DFT results

wurtzite AlN with 16.7% Ca and 16.7% Hf on the cation sublattice, film orientation (0001), 0% biaxial strain, single quasi-random Al32Ca8Hf8N48 supercell, mono-domain | r2SCAN (remark: not checked against measurements) | piezoelectric stress constant e33 1.61 C m⁻² | piezoelectric stress constant e31 -0.73 C m⁻² | piezoelectric stress constant e15 -0.30 C m⁻² | substrate-clamped piezoelectric coefficient (e31,f) -1.54 C m⁻²
Nd-doped wurtzite AlN with Nd on 8.33% of cation sites, zero external stress, random alloy modelled by one Al44Nd4N48 SQS, no domain walls | r2SCAN (remark: not checked against measurements) | piezoelectric stress constant e33 1.47 C m⁻² | piezoelectric stress constant e31 -0.58 C m⁻² | piezoelectric stress constant e15 -0.36 C m⁻² | substrate-clamped piezoelectric coefficient (e31,f) -1.05 C m⁻²
chromium-doped Hf0.5Zr0.5O2 in the polar Pca2_1 phase, Cr on 12.5% of cation sites with compensating V_O on 3.12% of O sites, fully relaxed (zero stress), one Hf14Zr14Cr4O62 SQS realization, single ferroelectric domain, Voigt axes 1 ∥ long lattice vector and 3 ∥ P counted from fluorite | r2SCAN (remark: not checked against measurements) | piezoelectric stress constant e33 -2.04 C m⁻² | piezoelectric stress constant e31 -1.65 C m⁻² | piezoelectric stress constant e32 -1.44 C m⁻² | piezoelectric stress constant e15 -0.23 C m⁻² | piezoelectric stress constant e24 0.49 C m⁻²
Sc-doped wurtzite GaN with Sc on 16.7% of cation sites, film orientation (0001), +1% biaxial strain, single quasi-random Ga40Sc8N48 supercell, mono-domain | PBEsol (remark: not checked against measurements) | piezoelectric stress constant e33 1.40 C m⁻² | piezoelectric stress constant e31 -0.41 C m⁻² | piezoelectric stress constant e15 -0.22 C m⁻² | substrate-clamped piezoelectric coefficient (e31,f) -0.95 C m⁻²
wurtzite Al0.67Sc0.33N with Gd on 2.08% of the cation sites, stress-free, one quasi-random Al31Sc16GdN48 cell, single domain | HSE06 (remark: not checked against measurements) | piezoelectric stress constant e33 2.54 C m⁻² | piezoelectric stress constant e31 -0.71 C m⁻² | piezoelectric stress constant e15 -0.25 C m⁻² | substrate-clamped piezoelectric coefficient (e31,f) -2.36 C m⁻²
wurtzite AlN with Ga on 50% of the cation sites, stress-free, one quasi-random Al24Ga24N48 cell, single domain | LDA (remark: not checked against measurements) | piezoelectric stress constant e33 1.15 C m⁻² | piezoelectric stress constant e31 -0.55 C m⁻² | piezoelectric stress constant e15 -0.36 C m⁻² | substrate-clamped piezoelectric coefficient (e31,f) -0.85 C m⁻²
orthorhombic Pca2₁ Hf0.5Zr0.5O2, film orientation (001), biaxial strain +2%, alloy model: one Hf16Zr16O64 SQS, domain state: single, tensor axes: 1 = long axis, 3 = P direction from the fluorite reference | PBEsol (remark: not checked against measurements) | piezoelectric stress constant e33 -2.08 C m⁻² | piezoelectric stress constant e31 -2.82 C m⁻² | piezoelectric stress constant e32 -1.91 C m⁻² | piezoelectric stress constant e15 -0.56 C m⁻² | piezoelectric stress constant e24 0.56 C m⁻²
polar orthorhombic (Pca21) ZrO2 with N on 3.12% of the anion sites and compensating vacancies on 1.56% of the O sites, single-domain (001)-oriented film, +2% biaxial strain, Zr32O61N2 supercell, axis 1 along the long axis, axis 3 along the polarization referenced to fluorite | LDA (remark: not checked against measurements) | piezoelectric stress constant e33 -1.94 C m⁻² | piezoelectric stress constant e31 -1.86 C m⁻² | piezoelectric stress constant e32 -1.66 C m⁻² | piezoelectric stress constant e15 -0.36 C m⁻² | piezoelectric stress constant e24 0.60 C m⁻²
B-doped wurtzite GaN with B on 4.17% of cation sites, film orientation (0001), -1% biaxial strain, single quasi-random Ga46B2N48 supercell, mono-domain | r2SCAN (remark: not checked against measurements) | piezoelectric stress constant e33 0.55 C m⁻² | piezoelectric stress constant e31 -0.49 C m⁻² | piezoelectric stress constant e15 -0.31 C m⁻² | substrate-clamped piezoelectric coefficient (e31,f) -0.62 C m⁻²
Sc-doped wurtzite AlN with Sc on 33.3% of cation sites, zero external stress, random alloy modelled by one Al32Sc16N48 SQS, no domain walls | r2SCAN | piezoelectric stress constant e33 2.41 C m⁻² | piezoelectric stress constant e31 -0.72 C m⁻² | piezoelectric stress constant e15 -0.23 C m⁻² | substrate-clamped piezoelectric coefficient (e31,f) -2.20 C m⁻²
wurtzite AlN with La on 16.7% of the cation sites, (0001) film at -2% biaxial strain, one quasi-random Al40La8N48 cell, single domain | LDA (remark: not checked against measurements) | piezoelectric stress constant e33 1.08 C m⁻² | piezoelectric stress constant e31 -0.75 C m⁻² | piezoelectric stress constant e15 -0.79 C m⁻² | substrate-clamped piezoelectric coefficient (e31,f) -1.13 C m⁻²
wurtzite AlN with Zn on 8.33% of the cation sites and Ti on 8.33% of the cation sites, (0001) film at 0% biaxial strain, one quasi-random Al40Zn4Ti4N48 cell, single domain | r2SCAN+rVV10 (remark: not checked against measurements) | piezoelectric stress constant e33 1.74 C m⁻² | piezoelectric stress constant e31 -0.59 C m⁻² | piezoelectric stress constant e15 -0.27 C m⁻² | substrate-clamped piezoelectric coefficient (e31,f) -1.20 C m⁻²